First-principles data

[r2SCAN+rVV10] NaSb (P21/c), -2.4% biaxial strain in the (100) plane: electron effective mass = 0.28 m_0
[DFT-PBEsol] Al2InSb3 (#156): calculated smallest valence-to-conduction band gap at the same k-point = 0.658 eV
[LAK] Hg3ZnSeTe3 (R3m): calculated energy band gap = 0.00 eV
[HSE06@PBE] ordered Cd0.5Zn0.5F2, two-dimensional (2D) nanosheet, uniaxial strain ε_xx = +1.2%, x ∥ shortest lattice vector: calculated energy band gap = 6.32 eV
[DFT-PBE] HfSc2GeO7 (#36), lattice parameters set to Sc2TiGeO7 values: mean NN distance = 1.947 Å, mean distance between the hafnium site and the 5 closest atoms = 2.028 Å
[DFT-PBEsol] α-GeTe (R3m), +1.6% biaxial strain in the (11-20) plane: strain energy = 3.860 meV per atom, avg. in-plane stress (+ = tension) = 1.436 GPa
[DFT-PBE] Ga2AsSb (Pmm2): maximum first-shell Sb–neighbour separation r_max = 2.690 Å
[DFT-PBE] Sn2LaNaO6 (#123): compression modulus = 145 GPa